orthorhombic Mn₃CoRu₂As₃ (120) surface [No. 38]
functional: r2SCAN
work function: 4.28 eV

monoclinic NbIrMoS₇ (100) surface [No. 12]
functional: r²SCAN+D4
work function: 5.91 eV

orthorhombic LaNi₃B (010) surface [No. 74], spin polarisation off
functional: r2SCAN
work function: 4.05 eV

tetragonal Zr₃Si (001) surface [No. 86]
functional: r²SCAN+rVV10
work function: 3.87 eV

rhombohedral Bi₂AsS (01-15) surface [No. 166]
functional: r²SCAN+rVV10
work function: 4.37 eV

orthorhombic La₆BiS₄ (130) surface [No. 63]
functional: r²SCAN+rVV10
work function: 2.66 eV

tetragonal Gd₅Pd₂Sb (102) surface [No. 140]
functional: r2SCAN
work function: 3.19 eV

rhombohedral Pt₂CuSn₄ (10-14) surface [No. 166]
functional: r²SCAN+rVV10
work function: 4.48 eV

monoclinic NbPtMoS₇ (001) surface [No. 12]
functional: r²SCAN+D4
work function: 5.98 eV

monoclinic CaPd₃As₂ (201) surface [No. 12]
functional: r2SCAN
work function: 3.18 eV

NaSn4Se5 [I4/m], (001) surface
functional: r²SCAN+rVV10
work function: 4.47 eV

rhombohedral Ca₂Pd₃Ge (20-25) surface [No. 166]
functional: r²SCAN+rVV10
work function: 3.08 eV

tetragonal BaLa₄Ag₅ (001) surface [No. 123]
functional: r2SCAN
work function: 2.06 eV

monoclinic BaAu₂Sb₂ (11-2) surface [No. 11]
functional: r²SCAN+rVV10
work function: 4.00 eV

B2 CoAl [Pm-3m], (111) surface
functional: r2SCAN
work function: 4.43 eV

cubic La₃AlO (111) surface [No. 221]
functional: r²SCAN+rVV10
work function: 3.26 eV